Crystal	Space group	Method	Remark	Result
BiIn$_{2}$Ag$_{3}$O$_{6}$	C2/m, no. 12	DFT-PBEsol	doubtful	hole effective mass (harmonic mean over directions) 1.385 mₑ
InAl2AsSb2	Cm	revTPSS	doubtful	hole effective mass (harmonic mean over directions) 0.151 mₑ
HfGeSi4N8	P1	DFT-PBEsol	doubtful	hole effective mass (harmonic mean over directions) 1.458 mₑ
Sn$_{3}$Zn$_{4}$GeO$_{12}$	Cm, no. 8	DFT-PBE	doubtful	hole effective mass (harmonic mean over directions) 2.200 mₑ
Al$_{2}$Ga$_{3}$PAs$_{4}$	Cm, no. 8	PBEsol+D3(BJ)	-	hole effective mass (harmonic mean over directions) 0.149 mₑ
La3Y3TaNbO14	P1	DFT-PBEsol	-	hole effective mass (harmonic mean over directions) 1.883 mₑ; formation energy referenced to the Pm phases of La$_{3}$Y$_{3}$Ta$_{2}$O$_{14}$ and La$_{3}$Y$_{3}$Nb$_{2}$O$_{14}$ 0.045 meV atom⁻¹
TiZrPbCaO$_{6}$	Pm, no. 6	LDA+U	doubtful	hole effective mass (harmonic mean over directions) 3.797 mₑ
ZrSnSi2O8	P1	DFT-PBE	doubtful	hole effective mass (harmonic mean over directions) 3.284 mₑ